* trigonal Ba2Mg4Bi3Sb (No. 156): derived from a search for surface states (r2SCAN) surface-to-bulk band gap ratio (semilocal DFT) 100 %
* orthorhombic RbSnTeCl (No. 31): derived from a search for surface states (r2SCAN) surface-to-bulk band gap ratio (semilocal DFT) 99 %
* Ba3Mg6Bi5Sb (P3m1): derived from a search for surface states (r2SCAN) surface-to-bulk band gap ratio (semilocal DFT) 100 %
* CaAl2Si2-type BaMg2As2: derived from a search for surface states (r2SCAN) surface-to-bulk band gap ratio (semilocal DFT) 100 %